- Mo3Si (space group No. 223), Sb_{Mo} center, rich limits from the elemental reference phases or the onset of spontaneous vacancy formation, neglecting secondary compound phases: RPBE on r2SCAN geometries (remark: not checked against measurements) solution energy (Mo-rich, Sb from bulk Sb) 3.45 eV, solution energy (Si-rich, Sb from bulk Sb) 3.04 eV
- TiC (space group Fm-3m), K on Ti's site: RPBE on r2SCAN geometries (remark: not checked against measurements) solution energy (against bulk K and bulk Ti) 11.54 eV
- amorphous Ta3N5, one Ar atom, at one cell's lowest site, centred 2.13 Å from the nearest atom of the undisturbed glass, closest contact Ar to N 2.63 Å: r2SCAN on r2SCAN+rVV10 geometries (remark: not checked against measurements; a learned potential made the glass) solution energy (from the free gas, negative if bound) 1.74 eV
- an extra Ag atom in amorphous Si2N2O, charge +1, Fermi level at mid-gap, mean over cells' lowest sites: DFT (r2SCAN) (remark: not checked against measurements; a learned potential made the glass; the guest binds to a flaw of the glass in some cells) solution energy (against bulk Ag) 1.66 eV, solution energy (against a free Ag atom) -1.21 eV
- Ni2Si (space group No. 62), boron trapped by the silicon vacancy, B coordinated by 9 Ni, vacancy formation energy included, referenced to α-rhombohedral B and elemental Si: r2SCAN+rVV10 on rescaled r2SCAN geometries (remark: not checked against measurements) solution energy (without zero-point energy) 1.29 eV
- IrO2 (space group No. 136), Mo_{Ir} center: PBEsol on r2SCAN geometries (remark: not checked against measurements) solution energy (against bulk Mo and bulk Ir) -3.01 eV
- NbAl3 (space group I4/mmm), K on Al's site, the lowest of the inequivalent sites: PBEsol on r2SCAN geometries (remark: not checked against measurements) solution energy (against bulk K and bulk Al) 5.19 eV
- RhSi (space group Pnma), Be on Si's site: RPBE on r2SCAN geometries (remark: not checked against measurements) solution energy (against bulk Be and bulk Si) 1.04 eV
- interstitial Pd in amorphous W2C, optimized from starting points in the largest free-volume pockets, avg. over sites: RPBE on r2SCAN geometries (remark: not checked against measurements; a learned potential made the glass; the glass settled further at some sites; an estimate, as the glass settled further at some sites) solution energy (against bulk Pd) 0.85 eV
- Ti2N (space group No. 136), Ir_{N} center: PBEsol on r2SCAN geometries (remark: not checked against measurements) solution energy (against bulk Ir and N2) 7.20 eV
- NbSi2 (space group P6222), Ge on Nb's site, rich limits set by the pure elements or spontaneous vacancies, ignoring other compounds: DFT (r2SCAN) (remark: not checked against measurements) solution energy (Nb-rich, Ge from bulk Ge) 5.32 eV, solution energy (Si-rich, Ge from bulk Ge) 3.71 eV
- Nb4N3 (space group No. 139), Sn_{Nb} center, lowest-energy inequivalent site, rich limits bounded by the elemental phases or spontaneous vacancy formation, competing compounds not considered: PBEsol on r2SCAN geometries (remark: not checked against measurements) solution energy (Nb-rich, Sn from bulk Sn) 4.32 eV, solution energy (N-rich, Sn from bulk Sn) 2.28 eV
- Pd2Si (space group No. 189), La_{Pd} center, lowest-energy inequivalent site, rich limits bounded by the elemental phases or spontaneous vacancy formation, competing compounds not considered: DFT (r2SCAN) (remark: not checked against measurements) solution energy (Pd-rich, La from bulk La) 0.20 eV, solution energy (Si-rich, La from bulk La) -0.84 eV
- Co (space group No. 225), P_{i} center, FM, lowest-energy site, P coordinated by 6 Co, relative to P2 gas: RPBE (remark: not checked against measurements) solution energy (without zero-point energy) 0.67 eV, solution energy (with zero-point energy) 0.73 eV
- amorphous As2Se3, one H2 molecule, at one cell's lowest site, centred 3 Å from the nearest atom of the undisturbed glass, closest contact H to Se 3.00 Å: r2SCAN on r2SCAN+rVV10 geometries (remark: not checked against measurements; a learned potential made the glass) solution energy (from the free gas, negative if bound) 0.02 eV
- one Ni interstitial in porous carbon-doped oxide (SiCOH) with a methyl-to-Si ratio of 2/3, charge +2, Fermi level at the gap centre, ⟨lowest-energy site⟩ averaged over the simulation cells: PBEsol on r2SCAN geometries (remark: not checked against measurements; the glass is a bond-switching model) solution energy (against bulk Ni) 5.59 eV, solution energy (against a free Ni atom) 0.13 eV
- AlSc (space group No. 221), Pd_{Sc} center, rich limits from the elemental reference phases or the onset of spontaneous vacancy formation, neglecting secondary compound phases: RPBE on r2SCAN geometries (remark: not checked against measurements; may not be converged with the cell's size) solution energy (Sc-rich, Pd from bulk Pd) -0.57 eV, solution energy (Al-rich, Pd from bulk Pd) -1.44 eV
- V2AlC (space group P63/mmc), interstitial W: PBEsol on r2SCAN geometries (remark: not checked against measurements; it pushes an atom of Al off its site) solution energy (against bulk W) 4.78 eV
- amorphous MgSiO3, one triplet O2 molecule, at one cell's lowest site, centred 2.33 Å from the nearest atom of the undisturbed glass, closest contact O to O 2.63 Å: rev-vdW-DF2 on r2SCAN+rVV10 geometries (remark: not checked against measurements; a learned potential made the glass; the search can miss sites where the gas takes an electron or reacts) solution energy (from the free gas, negative if bound) 0.29 eV
- an extra Sc atom in fluorosilicate glass (SiOF) with 7% F, charge +1, Fermi level at mid-gap, mean over cells' lowest sites: PBEsol on r2SCAN geometries (remark: not checked against measurements; the glass is a bond-switching model) solution energy (against bulk Sc) -0.72 eV, solution energy (against a free Sc atom) -5.25 eV
- TiSi (space group No. 62), vanadium in an interstitial position: RPBE on r2SCAN geometries (remark: not checked against measurements) solution energy (against bulk V) 4.39 eV
- WN (space group No. 221), Ta_{W} center: PBEsol on r2SCAN geometries (remark: not checked against measurements) solution energy (against bulk Ta and bulk W) -0.95 eV
- W2C (space group P-31m), interstitial Ga: PBEsol on r2SCAN geometries (remark: not checked against measurements) solution energy (against bulk Ga) 4.55 eV
- Ta2C (space group No. 164), Ga_{Ta} center: PBEsol on r2SCAN geometries (remark: not checked against measurements) solution energy (against bulk Ga and bulk Ta) 2.72 eV
- an extra Bi atom in porous organosilicate glass (SiCOH) with two methyl groups to three Si, charge 0, mean over cells' lowest sites: PBEsol on r2SCAN geometries (remark: not checked against measurements; the glass is a bond-switching model) solution energy (against bulk Bi) 2.82 eV, solution energy (against a free Bi atom) -0.08 eV
- RuSi (space group No. 221), Ni_{Ru} center, rich limits from the elemental reference phases or the onset of spontaneous vacancy formation, neglecting secondary compound phases: RPBE on r2SCAN geometries (remark: not checked against measurements) solution energy (Ru-rich, Ni from bulk Ni) 0.63 eV, solution energy (Si-rich, Ni from bulk Ni) 0.16 eV
- Al3Ni2 (space group No. 164), Mn_{Al} center, lowest-energy inequivalent site, rich limits bounded by the elemental phases or spontaneous vacancy formation, competing compounds not considered: RPBE on r2SCAN geometries (remark: not checked against measurements) solution energy (Ni-rich, Mn from bulk Mn) 0.23 eV, solution energy (Al-rich, Mn from bulk Mn) 1.22 eV
- TiRu (space group No. 221), Ta_{Ru} center: RPBE on r2SCAN geometries (remark: not checked against measurements) solution energy (against bulk Ta and bulk Ru) 1.85 eV
- ZrSi2 (space group No. 63), In_{Si} center, lowest-energy inequivalent site: DFT (r2SCAN) (remark: not checked against measurements) solution energy (against bulk In and bulk Si) 0.57 eV
- organosilicate glass (SiCOH) with one methyl group to each Si (modelled as Si22C22O33H66), one Cl2 molecule, at one cell's lowest site, centred 2.36 Å from the nearest atom of the undisturbed glass, closest contact Cl to H 2.66 Å: rev-vdW-DF2 on r2SCAN+rVV10 geometries (remark: not checked against measurements; the glass is a bond-switching model; for the intact gas, which may also react with the glass) solution energy (from the free gas, negative if bound) -0.49 eV
- LaAlO3 (amorphous), one N2 molecule, lowest-energy interstitial site of one cell, centre 2.5 Å from the nearest pristine host atom, shortest contact with the host N···O 2.54 Å: rev-vdW-DF2 on r2SCAN+rVV10 geometries (remark: not checked against measurements; a learned potential made the glass) solution energy (from the free gas, negative if bound) 0.69 eV
- HfC (space group Fm-3m), Sb on Hf's site, rich limits set by the pure elements or spontaneous vacancies, ignoring other compounds: RPBE on r2SCAN geometries (remark: not checked against measurements) solution energy (Hf-rich, Sb from bulk Sb) 5.81 eV, solution energy (C-rich, Sb from bulk Sb) 4.69 eV